DFT results

| crystal | symmetry | case | theory | remark | result |
|---|---|---|---|---|---|
| Na3NbO8 | I-42m | - | DFT (PBE) | doubtful | reciprocal of the direction-averaged inverse hole effective mass 5.684 m₀ |
| defect chalcopyrite HgGa<sub>2</sub>Se<sub>4</sub> | - | - | DFT (PBEsol) | - | reciprocal of the direction-averaged inverse hole effective mass 0.213 m₀ |
| NaSbF<sub>6</sub> | Fm-3m | - | DFT (PBE) | doubtful | reciprocal of the direction-averaged inverse hole effective mass 5.673 m₀ |
| W2Mo2SSe7 | P3m1 | -0.8% biaxial strain in the (0001) plane | GFN1-xTB (tight binding) | doubtful | reciprocal of the direction-averaged inverse hole effective mass 0.965 m₀ |
| ordered Al<sub>0.5</sub>Ga<sub>1.5</sub>O<sub>3</sub> | R3 | - | DFT (LDA) | - | reciprocal of the direction-averaged inverse hole effective mass 1.436 m₀ |
| La<sub>2</sub>YScO<sub>6</sub> | Pm | - | DFT (PBE) | doubtful | reciprocal of the direction-averaged inverse hole effective mass 2.671 m₀ |
| Bi<sub>2</sub>S<sub>3</sub> | - | nanosheet, +2% biaxial strain in its plane | DFT (LDA) | - | reciprocal of the direction-averaged inverse hole effective mass 1.399 m₀; total energy per atom referenced to zero strain 4.400 meV atom⁻¹; average in-plane stress (tensile positive) 0.899 N/m |
| GaSe | - | nanosheet, +1.5% uniaxial strain along a shortest lattice vector, other dimensions held | DFT (PBEsol) | - | reciprocal of the direction-averaged inverse hole effective mass 2.805 m₀; total energy per atom referenced to zero strain 1.367 meV atom⁻¹; in-plane uniaxial stress (+ tensile, − compressive) 1.084 N/m |
| ordered CdSe<sub>0.25</sub>Te<sub>0.75</sub> | R3m | - | DFT (PBE) | doubtful: the gap is so narrow that the bands may be inverted | reciprocal of the direction-averaged inverse hole effective mass 0.102 m₀ |
| GeSiN<sub>2</sub>O | Cm | +2% biaxial strain in the (001) plane | DFT (PBEsol) | - | reciprocal of the direction-averaged inverse hole effective mass 2.101 m₀; mean in-plane normal stress in the tension-positive convention 5.802 GPa |
| α-Si3N4 | P31c | -0.5% biaxial strain in the (11-20) plane | DFT (PBEsol) | doubtful | reciprocal of the direction-averaged inverse hole effective mass 1.349 m₀ |
| ordered GaP<sub>0.25</sub>As<sub>0.75</sub> | I-42m | -1.5% biaxial strain in the (001) plane | DFT (PBE) | - | reciprocal of the direction-averaged inverse hole effective mass 0.091 m₀; total energy per atom referenced to zero strain 3.959 meV atom⁻¹; mean in-plane normal stress in the tension-positive convention -1.784 GPa |